Computed values

HSE06 on r2SCAN geometries predicts that a Zn atom (bonded to 6 O; to 5 O without the defect; 3.12 Å from the defect) at an O vacancy holding one H (charge -1; as H on metal; the missing O was bonded to 1 In, 1 Ga and 2 Zn; nearest metals Zn at 1.9 Å, Zn at 2.1 Å, In at 2.7 Å, Ga at 2.7 Å and Zn at 3.1 Å) in amorphous InGaZnO4 (remark: such values missed their lab check; a learned potential made the glass; metals trap two of the electrons, and in HSE06 such forms are almost never as stable as charge +1) has a C_Q(⁶⁷Zn) of -11.7 MHz.